Computed values

| Compound | Space group | Theory | Remark | Formation energy referenced to the R3 phases of TiNb5Ge3 and TiTa5Ge3 [meV atom⁻¹] |
|---|---|---|---|---|
| TiTa3Nb2Ge3 | R3 | MS1 | doubtful: the cell and its end members may not have kept one structure | 4.266 |